{"compound": "Gd2Cu2Tl", "space_group": "P4/mbm", "method": "DFT (r2SCAN)", "G [GPa]": 35, "Young's modulus (Y) [GPa]": 91}
{"compound": "orthorhombic Ga2TaHf3", "space_group": "Fmm2", "method": "DFT (r2SCAN)", "remark": "−3.06 eV on another face", "E_ads(N) from r2SCAN [eV]": -3.61}
{"compound": "K4ZnAs2", "space_group": "R-3m", "method": "DFT (r2SCAN)", "bulk modulus K [GPa]": 17}
{"compound": "hexagonal AlNiCe", "space_group": "P-62m", "method": "DFT (r2SCAN)", "bulk modulus K [GPa]": 97}
{"compound": "CaCu5-type YFe5", "space_group": "P6/mmm", "method": "DFT (r2SCAN)", "maximum local magnetic moment [μB]": 2.77, "magnetization [T]": 1.58, "absolute value of the spin polarization at EF [%]": 65, "ferromagnetic stabilization energy relative to the lowest competing magnetic order [meV per magnetic atom]": 163}
{"compound": "CaFe2O4-type La2BaO4", "method": "r2SCAN+rVV10", "elongation of the crystal's equilibrium form": 1.06, "flatness of the minimum-surface-energy crystal shape": 1.145, "Wulff area fraction of the main facet family [%]": 29, "mean surface energy of the equilibrium morphology [J m⁻²]": 1.01, "formation energy of a 5-nanometer particle [eV per atom]": -3.349, "Wadell sphericity of the Wulff polyhedron": 0.94}
{"compound": "ZnIn2SnO6", "space_group": "R3", "method": "hybrid DFT (HSE06)", "cell volume per atom [Å³ per atom]": 12.0}
{"compound": "orthorhombic Ag3AsS4", "space_group": "Pmn21", "method": "r2SCAN+rVV10", "bulk modulus K [GPa]": 49}
{"compound": "monoclinic NiSc4Te(0 0 1) surface", "space_group": "P21/m", "system": "slab: large", "method": "RPBE", "DFT-RPBE adsorption energy E_ads of H [eV]": -0.95, "DFT-RPBE adsorption energy E_ads of S [eV]": -3.62, "RPBE adsorption energy difference E_ads(H) − E_ads(S) [eV]": 2.67}
{"compound": "rhombohedral Th3AsN3", "space_group": "R3m", "method": "derived from a search for surface states (r2SCAN)", "semi-local surface gap normalised to the bulk value, Eg,surf/Eg,bulk [%]": 89}
{"compound": "cubic BeO", "space_group": "Pm-3n", "method": "r2SCAN+rVV10", "effective mass of electrons [m₀]": 0.54}
{"compound": "orthorhombic NiGe2", "space_group": "Cmce", "method": "DFT (r2SCAN)", "minimum directional plasma frequency [eV]": 3.56, "largest principal plasma frequency [eV]": 5.91, "plasma energy along the a direction [eV]": 3.56, "unscreened plasma frequency along b [eV]": 5.75, "c-axis plasma frequency [eV]": 5.91, "root mean square Fermi velocity [10⁵ m/s]": 6.47}